Computed values

When AgP2 (space group P2_1/c) is calculated with r2SCAN + SOC, the valence spin splitting is 0.00 meV, the valence spin splitting coefficient α is 0.00 eV Å, the conduction spin splitting is 0.00 meV and the conduction spin splitting coefficient α is 0.00 eV Å.